DFT results

When a Cl atom (bonded to Al) of intact adsorbed AlCl3 on bare Ir(111) (coverage 0.98 per nm²) is calculated with PBEsol ΔSCF on r2SCAN+rVV10 geometries (remark: its lab check passed, but had no case like this), the Cl 2p3/2 binding energy (referenced to the Fermi level, calibrated to one measured line) is 198.17 eV.

We ran r2SCAN ΔSCF on r2SCAN+rVV10 geometries on a Cl atom (in ClF2; bonded to 2 F, and to O of the surface) of reacted ClF3 (split into ClF2HO (with OH from the slab, with no bond to the surface) and F (on Si)) on OH-terminated α-cristobalite SiO2(101) bearing 4.9 single Si–OH groups per square nanometer (0.61 nm⁻² coverage) (remark: its lab check passed, but had no case like this; other products may be lower; less sure, as electrons probably drifted into a level that the hole pulls down) and found that its Cl 2p3/2 core-electron binding energy (CEBE) from the adsorbate-free substrate's vacuum level on a scale anchored to one measured line is 210.47 eV.

We ran RPBE ΔSCF on r2SCAN+rVV10 geometries on a Cl atom (bonded to Ti; Cl-Ti 2.22 Å) of intact adsorbed TiCl4 on bare CoSi2(111), ending in a Si-Co-Si trilayer (coverage 0.91 per nm²) (remark: its lab check passed, but had no case like this; at best metastable, as a reacted form is lower) and found that its Cl 2p3/2 binding energy (referenced to the Fermi level, calibrated to one measured line) is 198.20 eV.

When a Cl atom (bonded to Zr, and to Zn of the surface) of intact adsorbed ZrCl4 on bare amorphous InGaZnO4 (coverage 0.86 per nm²) is calculated with HSE06 ΔSCF on r2SCAN+rVV10 geometries (remark: its lab check passed, but had no case like this; one small patch, and a learned potential made the glass), the Cl 2p3/2 core-electron binding energy (CEBE) from the adsorbate-free substrate's vacuum level on a scale anchored to one measured line is 205.03 eV.

When a Cl atom (bonded to Ti of the surface) of reacted SiMe3Cl (split into C3H9Si (on N and Ti) and Cl (on Ti)) on bare, unpassivated (100) TiN (0.86 nm⁻² coverage) is calculated with PBEsol ΔSCF on r2SCAN+rVV10 geometries (remark: its lab check passed, but had no case like this; other products may be lower), the Cl 2p3/2 binding energy (referenced to the Fermi level, calibrated to one measured line) is 198.17 eV.

We ran RPBE ΔSCF on r2SCAN+rVV10 geometries on a Cl atom (bonded to 3 W of the surface; one of 2 alike) of reacted AlCl3 (split into AlCl (on W) and 2 × Cl (on W)) on clean W(110) (0.88 nm⁻² coverage) (remark: its lab check passed, but had no case like this; other products may be lower) and found that its Cl 2p3/2 binding energy (referenced to the Fermi level, calibrated to one measured line) is 199.66 eV.

We ran HSE06 ΔSCF on r2SCAN+rVV10 geometries on a Cl atom (bonded to Si, and to Si of the surface) of intact adsorbed SiMe3Cl on clean (0001) surface of β-Si3N4 (0.67 nm⁻² coverage) (remark: its lab check passed, but had no case like this; the surface is metastable, as it has a lower form; at best metastable, as a reacted form is lower) and found that its Cl 2p3/2 core-electron binding energy (CEBE) from the adsorbate-free substrate's vacuum level on a scale anchored to one measured line is 206.38 eV.

We ran PBEsol ΔSCF on r2SCAN+rVV10 geometries on a Cl atom (in Cl3Si; bonded to Si) of the adsorbed product of the step O-H* + SiCl4 → O-SiCl3* + HCl on HfO2(-111) (monoclinic, hydroxylated, 2.3 terminal OH nm⁻² + 2.3 bridging OH nm⁻²) (0.76 nm⁻² coverage) (remark: its lab check passed, but had no case like this; the product may have lower forms) and found that its Cl 2p3/2 core-electron binding energy (CEBE) from the adsorbate-free substrate's vacuum level on a scale anchored to one measured line is 203.49 eV.

When a Cl atom (bonded to 3 Mo of the surface; one of 3 alike) of reacted MoOCl4 (split into ClMoO (on Mo) and 3 × Cl (on Mo)) on bare Mo(110) (coverage 0.89 per nm²) is calculated with RPBE ΔSCF on r2SCAN+rVV10 geometries (remark: its lab check passed, but had no case like this; other products may be lower), the Cl 2p3/2 binding energy (referenced to the Fermi level, calibrated to one measured line) is 199.35 eV.

When a Cl atom (bonded to Zr, and to Al of the surface) of intact adsorbed ZrCl4 on amorphous Al2O3 with 7.2 OH per nm² (coverage 0.90 per nm²) is calculated with r2SCAN ΔSCF on r2SCAN+rVV10 geometries (remark: its lab check passed, but had no case like this; one small patch, and a learned potential made the glass; the surface is metastable, as it has a lower form; a bond of the surface opens), the Cl 2p3/2 core-electron binding energy (CEBE) from the adsorbate-free substrate's vacuum level on a scale anchored to one measured line is 203.65 eV.

We ran PBEsol ΔSCF on r2SCAN+rVV10 geometries on a Cl atom (bonded to Al of the surface) of reacted MoO2Cl2 (split into ClMoO2 (on Al and N) and Cl (on Al)) on bare, unpassivated (10-10) AlN (1.08 nm⁻² coverage) (remark: its lab check passed, but had no case like this; other products may be lower) and found that its Cl 2p3/2 core-electron binding energy (CEBE) from the adsorbate-free substrate's vacuum level on a scale anchored to one measured line is 202.87 eV.

We ran PBEsol ΔSCF on r2SCAN+rVV10 geometries on a Cl atom (in Cl2Si; bonded to Si, and to Ru of the surface) of reacted SiH2Cl2 (split into Cl2Si (on Ru) and 2 × H (on Ru)) on clean Ru(0001) (0.99 nm⁻² coverage) (remark: its lab check passed, but had no case like this; other products may be lower) and found that its Cl 2p3/2 binding energy (referenced to the Fermi level, calibrated to one measured line) is 198.87 eV.

We ran RPBE ΔSCF on r2SCAN+rVV10 geometries on a Cl atom (bonded to 3 Rh of the surface) of the adsorbed product of the step HfCl4 → HfCl3* + Cl* on clean Rh(111) (1.01 nm⁻² coverage) (remark: its lab check passed, but had no case like this; the product may have lower forms) and found that its Cl 2p3/2 binding energy (referenced to the Fermi level, calibrated to one measured line) is 198.62 eV.

When a Cl atom (bonded to Al and 2 Ru of the surface) of reacted ClF3 (split into Cl (on Al and Ru), F (on Al and Ru) and 2 × F (on Al)) on bare, unpassivated (110) RuAl (1.00 nm⁻² coverage) is calculated with RPBE ΔSCF on r2SCAN+rVV10 geometries (remark: its lab check passed, but had no case like this; other products may be lower), the Cl 2p3/2 binding energy (referenced to the Fermi level, calibrated to one measured line) is 198.85 eV.

When a surface Cl atom (bonded to Ga; 0.2 Å below the surface's top heavy atom; one of 3 alike) of GaN(0001), with three Cl for every four top Ga atoms is calculated with PBEsol ΔSCF on r2SCAN+rVV10 geometries (remark: its lab check passed, but had no case like this; the slab has an unscreened polarization field), the Cl 2p3/2 core ionization energy (vacuum-level reference, calibrated using one measured peak) is 204.76 eV.

We ran PBEsol ΔSCF on r2SCAN+rVV10 geometries on a Cl atom (in Cl3Hf; bonded to Hf) of the adsorbed product of the step HfCl4 → HfCl3* + Cl* on bare (110)-oriented surface of rutile-structured TiO2 (0.87 nm⁻² coverage) (remark: its lab check passed, but had no case like this; the product may have lower forms) and found that its Cl 2p3/2 core-electron binding energy (CEBE) from the adsorbate-free substrate's vacuum level on a scale anchored to one measured line is 204.31 eV.

We ran PBEsol ΔSCF on r2SCAN+rVV10 geometries on a Cl atom (in Cl3Hf; bonded to Hf, and to Zr of the surface; accepting an H bond from O) of the adsorbed product of the step O-H* + HfCl4 → O-HfCl3* + HCl on (001)-oriented monoclinic ZrO2 after surface hydroxylation (7.5 × 10¹⁴ OH/cm² in bridging sites) (0.93 nm⁻² coverage) (remark: its lab check passed, but had no case like this; the product may have lower forms) and found that its Cl 2p3/2 core-electron binding energy (CEBE) from the adsorbate-free substrate's vacuum level on a scale anchored to one measured line is 204.00 eV.

When a Cl atom (bonded to Al, and to Cu of the surface) of intact adsorbed AlMe2Cl on clean Cu(111) (1.14 nm⁻² coverage) is calculated with RPBE ΔSCF on r2SCAN+rVV10 geometries (remark: its lab check passed, but had no case like this), the Cl 2p3/2 binding energy (referenced to the Fermi level, calibrated to one measured line) is 198.51 eV.

We ran PBEsol ΔSCF on r2SCAN+rVV10 geometries on a Cl atom (bonded to Ta, and to Al of the surface; one of 4 alike) of intact adsorbed TaCl5 on bare, unpassivated (110) NiAl (1.08 nm⁻² coverage) (remark: its lab check passed, but had no case like this) and found that its Cl 2p3/2 binding energy (referenced to the Fermi level, calibrated to one measured line) is 198.96 eV.

We ran RPBE ΔSCF on r2SCAN+rVV10 geometries on a Cl atom (in C2H6ClSi; bonded to Si, and to Ni of the surface) of reacted SiMe2Cl2 (split into C2H6ClSi (on Ni and Si) and Cl (on Si)) on bare NiSi(010), in the setting Pnma, whose b is the shortest axis (coverage 0.89 per nm²) (remark: its lab check passed, but had no case like this; the thin slab distorts; the surface is metastable, as it has a lower form; other products may be lower) and found that its Cl 2p3/2 binding energy (referenced to the Fermi level, calibrated to one measured line) is 199.41 eV.

When a Cl atom (bonded to 3 Co of the surface; one of 3 alike) of reacted Si2Cl6 (split into Cl3Si2 (on Co) and 3 × Cl (on Co)) on clean Co(0001) (1.19 nm⁻² coverage) is calculated with r2SCAN ΔSCF on r2SCAN+rVV10 geometries (remark: its lab check passed, but had no case like this; other products may be lower), the Cl 2p3/2 binding energy (referenced to the Fermi level, calibrated to one measured line) is 198.48 eV.

When an added Cl atom (bonded to 1 Ti at 2.43 Å and 1 Hf at 2.64 Å with an angle of 119°; 2.3 Å into the amorphous HfO2 from the electrode's outer plane) at interstitial Cl (2.3 Å into the amorphous HfO2 from the electrode's outer plane) in a stack of TiN(001)/amorphous HfO2/TiN(001) with an excess of 5.2 O atoms nm⁻² is calculated with LAK ΔSCF on r2SCAN geometries (remark: atoms' shifts narrowly missed their lab check; one small model of the interface; the stack has a lower, rebuilt form; includes a wider rearrangement of the stack; the oxide's binding energies are probably too high), the Cl 2p3/2 binding energy relative to the Fermi level, calibrated to one measured line is 198.37 eV.

When a Cl atom (bonded to Ti, and to Mg of the surface; one of 4 alike) of intact adsorbed TiCl4 on bare, unpassivated (100) MgO (0.71 nm⁻² coverage) is calculated with PBEsol ΔSCF on r2SCAN+rVV10 geometries (remark: its lab check passed, but had no case like this; a bond of the surface opens), the Cl 2p3/2 core-electron binding energy (CEBE) from the adsorbate-free substrate's vacuum level on a scale anchored to one measured line is 203.33 eV.

When a Cl atom (bonded to Si of the surface) of reacted Si2Cl6 (split into Cl5Si2 (on Si) and Cl (on Si)) on unpassivated silicon (100) in the p(2×2) tilted-dimer structure (0.85 nm⁻² coverage) is calculated with PBEsol ΔSCF on r2SCAN+rVV10 geometries (remark: its lab check passed, but had no case like this; other products may be lower), the Cl 2p3/2 core-electron binding energy (CEBE) from the adsorbate-free substrate's vacuum level on a scale anchored to one measured line is 203.95 eV.